Simulation summary

We ran N12 on In<sub>4</sub>GaP<sub>2</sub>Sb<sub>3</sub> [C2] and found that its density of states N(E) averaged over approximately E<sub>F</sub> ± 0.2 eV is 0.423 states/eV per atom.

We ran r2SCAN meta-GGA on PtSbSe [P3m1] (remark: without LO-TO splitting) and found that its top zone-centre optical mode is 179 1/cm.

We ran MACE-MPA-0 (machine-learned potential) on Hg<sub>2</sub>Sn<sub>2</sub>SeTe<sub>3</sub> [C2/m] and found that its modulus of rigidity (Hill average) is 12.32 GPa, its aggregate Young's modulus Y (VRH) is 33.26 GPa, its isotropic Poisson ratio (VRH) is 0.349, its longitudinal sound velocity v<sub>l</sub> (polycrystalline) is 2.632 km/s, its transverse sound velocity v<sub>t</sub> of the polycrystalline aggregate is 1.266 km/s and its elastic-constant Debye temperature T<sub>D</sub> is 136.8 K.

We ran r2SCAN meta-GGA on AgSe [I4/m] (+2.4% uniaxial strain along [001]) and found that its unit-cell parameter a is 8.651 Å, its lattice parameter c is 5.355 Å, its theoretical density is 6.194 g/cm³, its mean NN distance is 2.543 Å, its d<sub>min</sub>(Ag–first shell) is 2.543 Å and its maximum distance from Ag to its first-shell neighbors is 2.719 Å.

When SnMoSe<sub>4</sub> [I4<sub>1</sub>md] is calculated with GGA-PBEsol, the V/N is 25 A^3/atom.

We ran mBEEF on Mn8Co10NiPd [I4/mmm] and found that its magnetic moment per atom is 1.9 μB per atom.

When Sr<sub>2</sub>ScNbO<sub>6</sub> [P4/mbm] is calculated with HSE06 hybrid DFT, the calculated energy band gap is 2.2 eV.

When TiGeSe [P4/nmm] is calculated with PET-OMAD-S (machine-learned potential), the modulus of rigidity (Hill average) is 68.81 GPa, the aggregate Young's modulus Y (VRH) is 171.1 GPa, the C<sub>11</sub> is 190.1 GPa, the C<sub>12</sub> is 88.38 GPa, the C<sub>13</sub> is 65.95 GPa and the C<sub>33</sub> is 181.2 GPa.

When Rb2PdPtO4 [Amm2, orthorhombic] (under biaxial strain of -1.2% in the (100) plane) is calculated with GGA-PBEsol, the V/N is 21 A^3/atom.

When Cd<sub>4</sub>S<sub>2</sub>SeTe [P3m1] is calculated with Stillinger-Weber (force field), the V/N is 28 A^3/atom.

When Ru<sub>2</sub>RhNi<sub>2</sub>Ga<sub>5</sub> [R-3m] (-1% strain applied along the [0001] axis) is calculated with GGA-PBEsol, the density of states N(E) averaged over approximately E<sub>F</sub> ± 0.2 eV is 0.418 states/eV per atom, the strain energy per atom is 1.074 meV/atom and the uniaxial normal stress (compression negative) is -2.520 GPa.

When Fe2CoPd [Cmmm] (+1% biaxial strain in the (001) plane) is calculated with r2SCAN meta-GGA, the density of states N(E) averaged over approximately E<sub>F</sub> ± 0.2 eV is 0.530 states/eV per atom, the spin polarisation of the electronic states near the Fermi level is -52.37 % and the highest spin moment of any atom is 3.067 Bohr magnetons.

We ran PBEsol+DMFT on Ti<sub>4</sub>CoHg [P4/mmm] and found that its largest local d moment surviving at long times in the paramagnet is 0.295 Bohr magnetons, its maximum instantaneous local moment of a d shell is 1.693 Bohr magnetons and its quasiparticle mass renormalization is 1.308.

When C<sub>2</sub>H<sub>8</sub>ClNOPb [P-1] is calculated with r2SCAN+rVV10, the V/N is 12 A^3/atom.

We ran SOGGA on PbSnMgSe<sub>3</sub> [P2<sub>1</sub>/m] and found that its ΔE<sub>f</sub> is -0.6 eV/atom.

We ran HSE12s on InSb2Se [P-1] and found that its calculated energy band gap is 0.0 eV.